Calculated properties

Q: What does DD-PBE0 on HSE06 geometries give for In on Hf's site next to Si on Hf's site in monoclinic HfO2 (space group P21/c) (charge 0, spin 1/2, about C1 symmetry, nucleus: Hf with 7 O at 2.03 to 2.25 Å, 2.22 Å from the atom with the most spin) (remark: a lower, rearranged state exists)?
A: The Voronoi spin population of the atom is -0.014 electrons.